We ran r2SCAN on Zr10MnW [P-1] and found that its density of electronic states g(E) within roughly 0.4 eV on either side of the Fermi level is 1.177 states/eV per atom. When Na3NiO2 [P42/mnm] (spins alternating (001) planes) is calculated with PBEsol (remark: doubtful: the average over energy may be far from the value at the Fermi level itself, and can even change the other way), the density of electronic states g(E) within roughly 0.4 eV on either side of the Fermi level is 0.473 states/eV per atom.